{"formula": "ZB GaAs", "case": "complex of an As-site vacancy and Zn replacing Ga, charge +1, spin 1/2, about Cs symmetry, nucleus: As with 4 Ga at 2.45 to 2.47 Å, 2.46 Å from the atom with the most spin, mean of 2 alike", "xc": "hybrid DFT (HSE06)", "remark": "this charge is never the stable one", "⁷⁵As nuclear quadrupole coupling constant [MHz]": 28.6, "η": 0.48, "Voronoi spin population of the atom [electrons]": 0.039, "s-orbital spin population in the atom's PAW sphere [electrons]": 0.002, "p-projected spin magnetization within the atom's PAW sphere [electrons]": 0.016, "d contribution to the site's PAW-sphere spin magnetisation [electrons]": 0.001}